ωB97X-D3(BJ) run on reactant complex of the gas-phase ligand exchange Ni(acac)2 + SiH(CH3)3 → NiH(acac) + Si(CH3)3(OC(CH3)(CHC(CH3)(O))), triplet; acac: acetylacetonate finished: separation of the silicon and oxygen atoms between which the reaction forms a bond = 3.35 Å, Mayer bond order for the silicon–oxygen bond established in the course of the reaction = 0.00
B3LYP-D4/C-PCM run on the intermediate in the aqueous cleavage of the Si-O bond of Si(OH)2-O in the ring Si(OH)2O(SiH2O) (a cluster model of strained SiO2) by HF with HCl, 3 further explicit waters, etchant at 1 mol/L, its parts already together, associative path; at this point: adduct (remark: a structure keeps a stray imaginary mode) finished: distance between the central Si and the leaving O = 1.698 Å, silicon–fluorine distance in the new bond = 1.669 Å, bond angle between the newly attached and departing groups = 94 °
B3LYP-D4/C-PCM run on second transition state in the aqueous cleavage of the Si-O bond of Si(NH2)(OH)2-OSiH3 (a cluster model of silicon oxynitride) by F⁻ with NH4⁺, 3 further explicit waters, etchant at 1 mol/L, its parts already together, associative path; at this point: Si-O breaks finished: distance between the central Si and the leaving O = 2.393 Å, unsigned wavenumber of the imaginary mode = 97 1/cm
B3LYP-D4/C-PCM run on second transition state in the aqueous cleavage of the Si-O bond of Si(C2H5)(CH3)2-OSiH3 (a cluster model of a silylated oxide or low-k film) by OH⁻, 3 further explicit waters, etchant at 1 mol/L, associative path; at this point: Si-O breaks finished: distance between the central Si and the leaving O = 2.260 Å, unsigned wavenumber of the imaginary mode = 103 1/cm
B3LYP-D4/C-PCM run on TS2 of the aqueous Si(OH)2F-OSi(OH)3 + F⁻ reaction (Si–O cleavage, cluster model of SiO2), 1 further explicit water, etchant at 1 mol/L, associative path; at this point: Si-O breaks finished: distance between the central Si and the leaving O = 2.507 Å, unsigned wavenumber of the imaginary mode = 131 1/cm
B3LYP-D4/C-PCM run on second transition state in the aqueous cleavage of the Si-O bond of Si(OH)3-OH by H3PO4, 4 further explicit waters, etchant at 1 mol/L, associative path; at this point: H transfer finished: distance between the central Si and the leaving O = 1.683 Å, unsigned wavenumber of the imaginary mode = 500 1/cm
ωB97X-D3(BJ) run on reactant complex of the gas-phase ligand exchange Ti(CH3CH(CH3)O)4 + SiH2Cl2 → Ti(CH3CH(CH3)O)3Cl + SiH2ClOCH(CH3)2, 2S+1 = 1 finished: separation of the silicon and oxygen atoms between which the reaction forms a bond = 2.61 Å, Mayer bond order for the silicon–oxygen bond established in the course of the reaction = 0.08
B3LYP-D4/C-PCM run on second transition state in the aqueous cleavage of the Si-O bond of Si(OSiH3)2(O⁻)-OSiH3 (a cluster model of SiO2 in an alkali) by F⁻, 3 further explicit waters, etchant at 1 mol/L, associative path; at this point: Si-O forms and Si-O breaks (remark: a structure keeps a stray imaginary mode; continuum solvation is poor at so high a charge) finished: distance between the central Si and the leaving O = 2.290 Å, unsigned wavenumber of the imaginary mode = 163 1/cm
ωB97X-D3(BJ) run on SiBr(OH)3 + H2O → Si(OH)4 + HBr (gas-phase protonolysis) finished: r(Si–O) for the bond formed in the first product = 1.64 Å, Mayer bond order between the newly bonded Si and O atoms in the first product = 1.25, Hirshfeld partial charge on the Si atom of the first product = 0.57 e, distance between the newly bonded H and Br atoms in the second product = 1.42 Å, Mayer bond order (MBO) of the newly formed H–Br bond in the second product = 0.99
ωB97X-D3(BJ) run on the transition state of the gas-phase reaction Hf(CH3O)(MeCp)2(CH3) + SiH(NH2)3 → HfH(MeCp)2(CH3) + Si(NH2)3(OCH3), singlet path; second reactant: a molecular model of a hydride on nitride; surface modeled: silicon nitride finished: incipient Si–O bond distance = 2.39 Å, MBO of the forming Si–O bond = 0.14
B3LYP-D4/C-PCM run on third transition state in the aqueous cleavage of the Si-O bond of Si(OH)2F-OH by water (helped by H3PO4), 3 further explicit waters, etchant at 1 mol/L, associative path; at this point: H transfer finished: distance between the central Si and the leaving O = 1.790 Å, unsigned wavenumber of the imaginary mode = 545 1/cm
B3LYP-D4/C-PCM run on intermediate in the aqueous cleavage of the Si-O bond of Si(OH)3-OB(OH)2 (a cluster model of borosilicate glass) by water (helped by NH3), 3 further explicit waters, etchant at 1 mol/L, associative path; at this point: adduct finished: distance between the central Si and the leaving O = 1.812 Å